Li2SeO4·H2O in P2_1 by HSE06 -> calculated minimum direct band gap 6.44 eV
Re2O3NF2 in Pmmm by r²SCAN+rVV10, for the best-conducting or the mean polarisation -> first plasmon energy Ep (best-conducting or mean polarisation) 2.10 eV
Rb2Na2BeP2 in R-3m, gap: HSE06, wavelength: 589, thickness: 500 by r²SCAN with independent particles and HSE06's gap, where absorption reaches 1 per μm -> absorption onset (α = 1 μm⁻¹) 2.29 eV
K2Ca2NF3 in R-3m by r2SCAN -> magnetization M 0.00 μ_B/atom